hafnium tantalum niobium carbide Hf2TaNbC4 (space group C2/m) | PET-OMat-S (machine-learned potential) | average volume per atom: 11.9 Å³/atom
zircon-type HfSiO4 (110), 4.7 Å film | revPBE | EA: 3.43 eV
cobalt chloride CoCl3 (space group P63/mcm) | rev-vdW-DF2 | lattice parameter along the a axis: 5.904 angstrom | c: 5.607 angstrom | volumetric mass density: 3.244 g cm⁻³ | mean nearest-neighbor separation: 2.239 angstrom | mean separation ⟨d⟩ between chlorine and its 2 closest neighbors: 2.239 angstrom
InGaAsSb (space group Pmm2), (010) surface, 11.0 Å film | GGA-PBE | EA: 4.23 eV
Li2O (space group Fm-3m), neutral Li vacancy, 48-atom cell | GGA-PBEsol | avg. 1NN radial relaxation around the defect (+ outward, − inward): 0.134 angstrom | largest atomic shift in the host crystal: 0.192 angstrom
O1-CoO2 (space group P-3m1), sheet, 3 layers | LDA | total magnetic moment per atom: 0.28 μB per atom
IrPtRh4Co6 (space group P1) | PET-OMat-S (machine-learned potential) | average volume per atom: 12.9 Å³/atom
W2MoTeS3Se2, 2D form | GGA-PBEsol (remark: doubtful) | ionization energy: 5.06 eV